Calculated properties

Formula  Space group  System  Functional  Remark  Result
Si(111) surface capped with one H per outermost atom and then modified by adding HCl at an areal density of 2.6 nm⁻²  -  recoil ejection of Cl from the surface, kick along the outward normal to the Cl atom, which has 1 Cl-Si bond to the surface and is outermost, 1.15 nm² cell at 0 K, one trajectory after a recoil of 3.997 eV, the departing fragment being the kicked atoms with any ligands that hung on them, less any that have broken away  r2SCAN molecular dynamics  -  m$_{sph}$ of the departing fragment at t = 12.9 fs 0.00 μB; m$_{sph}$ of the departing fragment at t = 23.67 fs 0.00 μB; m$_{sph}$ of the departing fragment at t = 39.07 fs 0.00 μB; m$_{sph}$ of the departing fragment at t = 65.47 fs 0.00 μB; m$_{sph}$ of the departing fragment at t = 98.47 fs 0.06 μB; m$_{sph}$ of the departing fragment at t = 212.87 fs 0.07 μB
(10$\bar{1}$4)-oriented MnCl$_{2}$ surface  -  reaction Mn* + 2 Cl* + CH3CN(g) → Mn vacancy + MnCl2(CH3CN)(g) at a top Mn atom (originally bonded to 5 Cl), 1.58 nm² cell  r2SCAN+rVV10  not checked against measurements  overall reaction energy per atom removed 1.92 eV
co-substituted antipolar Pbca-Hf$_{0.5}$Zr$_{0.5}$O$_{2}$ with Y at a cation fraction of 12.5% and F at an anion fraction of 6.25%  -  stress-free, one quasi-random Hf14Zr14Y4O60F4 cell  r2SCAN+rVV10  not checked against measurements  ΔE vs. Pca2_1 -12.1 meV per formula unit
single Os adatom on clean tetragonal W$_{2}$N(001) (β-Mo$_{2}$N structure)  -  -  rev-vdW-DF2  the same calculation in r2SCAN+rVV10 missed its lab check on metal adatoms; the surface is metastable, as it has a lower form; one such structure, met by chance  E$_{ads}$ relative to the isolated atom, incorporated or surface-restructured configuration -7.854 eV
Ni$_{3}$Si  Pm$\bar{3}$m  Ag diffusion by exchange with a vacancy, on Ni's site, paired with a vacancy of Ni  r²SCAN  -  Bader charge on Ag at the saddle point -0.24 e; local magnetic moment on Ag in the transition state 0 μB; relaxation volume at the saddle point 6.1 Å^3; closest Ag-Ni contact in the saddle-point configuration 2.48 angstrom; closest Ag-Si contact in the saddle-point configuration 2.58 angstrom
the aqueous oxidation of the Si-As bond of SiF3-AsH2 (a cluster model of arsenic-doped silicon) by HO2⁻  -  3 further explicit waters, etchant at 1 mol/L, multistep oxidation  r2SCAN-D4/SMD//B3LYP-D4  this method missed its lab check  activation free energy at 25 °C (largest rise from the reactants or any earlier minimum) 23.7 kJ mol⁻¹; lg(k/s⁻¹) per bond from Eyring theory at 25 °C and c(etchant) = 1 mol/L 8.6
initially bare tetragonal SrTiO3(001), TiO2-ended, after adsorbing 5.0 HBr per nm²  -  1.21 nm² cell  r2SCAN+rVV10  a rebuilt layer, which a real surface needn't reach  mean net atomic charge (Bader) before modification, surface Ti that gains 1 added Br neighbours 2.29 e; ⟨q$_{Bader}$⟩ after modification, surface Ti coordinated by 1 added Br 2.26 e; mean Ti–O back-bond length before modification, for back bonds that stay intact, surface Ti bonded to 1 of the added Br 1.923 angstrom; final mean length of surviving Ti–O back bonds at surface Ti coordinated by 1 added Br 1.953 angstrom
gaseous MgCp(OSiMe3)  -  name: (cyclopentadienyl)(trimethylsiloxo)magnesium  ωB97M-V//ωB97X-D3(BJ)  -  Mg(3s) character of the attached electron's orbital at the anion's equilibrium geometry 64 %; portion of the geometry-optimised anion's extra-electron orbital falling outside the shells occupied in the free atoms 27 %; rms radius of the anion orbital holding the extra electron after geometry relaxation 2.6 angstrom
gaseous NbF5(PH3)  -  name: pentafluoro(phosphine)niobium  G0W0@ωB97X-D3(BJ)//ωB97X-D3(BJ)  not checked against measurements  binding energy of occupied level 13, counted from the highest, with levels of like energy grouped 36.4 eV
gas-phase dissociative ionization e⁻ + SbCl3(OMe2) → SbCl2(OMe2) + Cl⁺ + 2 e⁻  -  -  PBE0-D3(BJ)//ωB97X-D3(BJ)  not checked against measurements  thermochemical threshold at 0 K 16.38 eV
hafnon (HfSiO$_{4}$)  -  Mn$_\text{Hf}$ center, charge -2, spin 5/2, about D2d symmetry, nucleus: Mn with 8 O at 2.17 to 2.42 Å, part of the defect and with the most spin  DD-PBE0 on HSE06 geometries  not checked against measurements  nuclear quadrupole coupling constant of ⁵⁵Mn 32.3 MHz
clean (10$\bar{1}$0)-oriented AlN surface  -  surface N atom (bonded to 3 Al, and to Hf of the adsorbate; level with the adsorbate-free surface's top heavy atom) beside reacted Hf(NEtMe)4 (split into C9H24HfN3 (on Al and N) and C3H8N (on Al)), coverage 0.59 per nm²  r2SCAN on r2SCAN+rVV10 geometries  other products may be lower  ground-state partial charge on N from Bader analysis -2.19 e; q$_{Bader}$(N) with the core hole (hole charge included) -1.66 e
amorphous In-Ga oxide (In:Ga = 1:2)  -  O atom (bonded to 2 In and 2 Ga; 3.81 Å from the defect) at an O vacancy with two H 3.5 and 4.1 Å away (charge 0; as two H on metals; the missing O was bonded to 1 In and 2 Ga; the metals nearest to the vacant site are Ga at 2.0 Å, In at 2.0 Å, Ga at 2.3 Å, In at 3.0 Å and In at 3.5 Å)  HSE06 on r2SCAN geometries  such values missed their lab check; a learned potential made the glass  oxygen-17 quadrupolar coupling C_Q 0.97 MHz
GaN(0001) with three quarters of the topmost Ga atoms bearing OH and the remaining quarter bearing H$_{2}$O  -  reaction O-H* + Si2Cl6 → O-Si(SiCl3)Cl2* + HCl (first ligand exchange; SiCl3 = trichlorosilyl), 1.05 nm² cell  r2SCAN+rVV10  the polar slab has an unscreened field  d(H–Cl) at the TS (bond formed) 3.23 angstrom; d(Si–O) at the TS (bond formed) 2.26 angstrom; TS bond length of the O–H bond that is cleaved 0.97 angstrom; TS bond length of the Si–Cl bond that is cleaved 2.08 angstrom; lower bound on the imaginary mode frequency at the first-order saddle point 73 1/cm
α-cristobalite SiO2(101) with 4.9 single silanols per nm²  -  etch step H(g) → H (on its neighbour O), with none of the surface's bonds parted, though O-Si is stretched to 2.3 Å (the first reaction of H• near the Si-O back bond of (*O)2(*S)SiF; S in place of one of the site's O neighbours), 1.63 nm² cell  r2SCAN+rVV10  -  ZPE correction to the activation energy from the adsorbed state 0.03 eV; ZPE correction to the transition-state energy (vs. separated reactants) 0.06 eV; zero-point vibrational energy correction to the adsorption energy before reaction 0.04 eV; zero-point vibrational energy correction to the reaction energy, separated reactants to product 0.25 eV
AlI$_{3}$* on Al/Co-terminated CoAl(110) precovered with 3.3 I*/nm²  -  0.91 nm² cell  rev-vdW-DF2  -  minimum adsorbate–surface Al–Co distance 2.27 angstrom; nearest-neighbor distance from adsorbate Al to surface Al 3.03 angstrom; minimum adsorbate–surface I–Co distance 2.62 angstrom; minimum adsorbate–surface I–Al distance 3.00 angstrom; longest Al-I bond length in the adsorbate 3.00 angstrom
F-43m phase of GaP with Ge-for-P substitution at 6.25% of the P positions (doping level 1.5×10²¹ cm⁻³)  -  periodic array of neutral dopants, at the undoped r2SCAN lattice, no spin-orbit coupling  TASK on r2SCAN geometries  not checked against measurements  shift of the valence band maximum on doping, referenced to the host atomic cores 0.344 eV; spectral weight retained by the valence band edge 85 %; Ge-projected weight of the valence-band edge 13 %; ΔE$_{CBM}$ (doped minus undoped, host cores aligned) 0.091 eV; conduction-band-edge spectral weight after doping 98 %; atom-projected weight of Ge at the conduction band edge E$_{C}$ 1.4 %
free-standing wz-ZnO(10$\bar{1}$0) (bulk space group P6_3mc, thickness of 6 cation layers)  -  2×1 cell, bare, doped with 1 Ga for Zn and 1 N for O per 34 Å² cell, dopants in the outermost cation layer  one-shot HSE06 on r2SCAN+rVV10 orbitals and geometries  not checked against measurements; the k-mesh can miss a band edge  depth of the valence band maximum below the vacuum level of the face near the dopants 6.62 eV; ionization energy I of the face farther from the dopants 6.96 eV; surface electron affinity on the side of the slab closer to the dopants 4.17 eV; electron affinity E$_{ea}$ of the film face away from the dopants 4.51 eV; computed E$_{g}$ (counting any surface states) 2.44 eV
carbon substituting for silicon with added hydrogen close to the interface of SiO$_{2}$ with the (0001) and (000-1) faces of 4H-SiC  -  3.8 Å into the 4H-SiC from interface 2, the C face, (000-1), of 4H-SiC against SiO2  HSE  one site in one model; the passivant doesn't stay bonded at the defect; this method missed its lab check  Fermi contact term of the C$\bar{1}$3 hyperfine interaction on the highest-spin-density atom, charge state 0 104.3 MHz
clean (110)-oriented In$_{0.5}$Ga$_{0.5}$As surface  -  C atom (bonded to 3 H and Si; one of 3 alike) of intact adsorbed SiMe3(NMe2), coverage 0.69 per nm²  r2SCAN on r2SCAN+rVV10 geometries  the alloy is an ordered stand-in  ground-state partial charge on C from Bader analysis -0.80 e; q$_{Bader}$(C) with the core hole (hole charge included) -1.41 e; adsorbate Bader electron gain in the core-hole state (overstates charge transfer) 0.13; spread of initial-state C 1s binding-energy shifts over like sites (maximum minus minimum) 0.16 eV
a-InGaZnO (In:Ga:Zn = 1:4:1)  -  Zn atom (bonded to 4 O; 2.36 Å from the defect) at interstitial H (charge -1; as a hydroxyl; nearest metals Zn at 2.4 Å, Ga at 2.4 Å, Ga at 2.4 Å, Ga at 2.5 Å and Ga at 2.7 Å)  LAK on r2SCAN geometries  such values missed their lab check; a learned potential made the glass; metals trap two of the electrons, and in HSE06 such forms are almost never as stable as charge +1; includes a lasting rearrangement of the glass  QCC C_Q for Zn-67 21.9 MHz
2H-WSe$_{2}$  -  Re$_\text{W}$–N$_\text{Se}$, 2H polytype, at the measured lattice, charge 0, Cs symmetry, local vibrational mode: the 3rd highest of 4, mainly a stretch of Re-N  RPBE  -  ω$_{harm}$ 538 1/cm
reaction CH3OH* → CH3* + OH* on Ir(111) precovered with 2.5 Me-amd per nm²  -  1.61 nm² cell, Me-amd: N,N'-dimethylacetamidinate  harmonic transition-state theory on optB88-vdW//rev-vdW-DF2  the same calculation in rev-vdW-DF2 missed its lab check on clean surfaces' barriers; a lower path, on which other bonds change too, may exist  log10 k$_{f}$(200 °C) in s⁻¹ -8.9; log10 k$_{f}$(300 °C) in s⁻¹ -5.2; log10 k$_{f}$(400 °C) in s⁻¹ -2.6; lg(k$_{rev}$/s⁻¹) at 300 °C, site-normalised, unit coverages -6.0; log₁₀ of the reaction probability per gas-surface collision at 300 °C, without blocking by the layer -14.0
InGaZnO$_{4}$ in a low-density amorphous state at 5.53 g/cm³  -  Ga atom (neighbours O at 1.81, 1.84, 1.87 and 1.90 Å; nearest metal Zn at 3.18 Å; 4.14 Å from the defect) at an O vacancy holding one H (charge 0; as H on metal; the missing O was bonded to 4 In; nearest metals In at 2.2 Å, In at 2.3 Å, In at 2.6 Å, In at 2.7 Å and Ga at 3.6 Å)  r²SCAN  not checked against measurements; a learned potential made the glass; this method's Ga and In couplings were 30 to 70% too small in two measured radicals; the isotropic part lacks core polarization; this form is never the stable one in HSE06  isotropic component of the ⁶⁹Ga hyperfine coupling tensor 86.2 MHz; smallest-magnitude ⁶⁹Ga A-tensor principal value 82.5 MHz; ⁶⁹Ga hyperfine tensor eigenvalue of second-largest magnitude 82.6 MHz; ⁶⁹Ga HFC tensor principal value of greatest magnitude 93.5 MHz
H-terminated Ge(110) surface, one H atop each top Ge atom, after Cl substitution of 4.4 H nm⁻²  -  reaction H(surface) + 1/2 Cl2(g) → Cl(surface) + 1/2 H2(g), 1.36 nm² cell  HSE06//r2SCAN+rVV10  r2SCAN+rVV10 missed its lab check on metals  average reaction energy from zero to this coverage -1.43 eV
decomposition of surface-bound CH$_{4}$ to surface-bound CH$_{3}$ and H on Si-terminated IrSi(011) (b < a < c) bearing an F precoverage of 10.2 per nm²  -  1.57 nm² cell  RPBE//rev-vdW-DF2  the layer has a lower arrangement that the search missed; the surface itself rearranges; the layer rearranges into a lower form than its reference; the search may have missed a lower arrangement of the layer; may include a further rebuilding of the surface; a reactant or product has no intact minimum  E$_{TS}$ relative to the gas-phase reactant 1.68 eV; change in apparent activation energy relative to the clean surface, both measured from the gas phase 0.33 eV
TiSi$_{2}$  Cmcm  migration of the He interstitial, in the fastest direction, along [001]  r2SCAN + harmonic transition-state theory  not checked against measurements; the barrier within one plane is at rougher settings; most of the impurity would be trapped at vacancies, so a measured diffusivity would be lower; reaching this path from the most stable site may cost more  common logarithm of the diffusion constant in m² s⁻¹ at 100 °C -17.0; common logarithm of the diffusion constant in m² s⁻¹ at 400 °C -12.1; common logarithm of the diffusion constant in m² s⁻¹ at 800 °C -9.9; apparent activation energy of the diffusion coefficient at 400 °C 0.81 eV; log10 of the diffusion pre-exponential factor D$_{0}$ (m²/s) at 400 °C -6.1
a single Cl adatom on bare wurtzite ZnO(10-10)  -  -  rev-vdW-DF2  the same calculation in r2SCAN+rVV10 missed its lab check on barriers  E$_{d}$ (hopping, easiest direction) 0.269 eV; hopping diffusion barrier along the second easiest direction 1.102 eV
c-BN  -  V$_\text{N}$–C$_\text{B}$, charge +1, C3v symmetry, atom: the defect's C, with 3 N as neighbours  r²SCAN  -  highest local vibrational mode (LVM) frequency with only this atom allowed to move 914 1/cm; Einstein wavenumber along the intermediate principal axis (all other atoms fixed) 908 1/cm; ν̃_E (softest axis, all other atoms fixed) 645 1/cm
tetragonal P42/nmc HfO$_{2}$ with Al and Mo substituting 6.25% and 3.12% of the cations, respectively  -  stress-free, one quasi-random Hf29Al2MoO64 cell  DFT-LDA  the same calculation in r2SCAN+rVV10 missed its lab check; the tetragonal cell is distorted, and is tetragonal only on average  ΔE vs. Pca2_1 20.1 meV per formula unit
Al(N(CH3)2)F adsorbed on Al-terminated D023-ZrAl3(110)  -  -  rev-vdW-DF2  -  q$_{Bader}$(ads) -0.58 e; change in work function due to adsorption of one adsorbate per 1.47 nm² -0.04 eV; ω$_{max}$ of the adsorbate (harmonic) 2981 1/cm
Cu  Fm-3m  free-standing 1.24 nm thick (111) film, 6 atomic layers, with 9 Cl atoms/nm² adsorbed in an ordered layer on the top face, 300 K, current along [1-21]  PBEsol on rescaled r2SCAN geometries  not checked against measurements; the adsorbed atoms are so close that they probably repel and overlap  ballistic conductance per unit width for a Fermi level shift of -0.2 eV 17.0 G₀/nm; ballistic conductance per unit width for a Fermi level shift of -0.1 eV 17.8 G₀/nm; ballistic conductance per unit width for a Fermi level shift of +0.1 eV 16.6 G₀/nm; ballistic conductance per unit width for a Fermi level shift of +0.2 eV 15.8 G₀/nm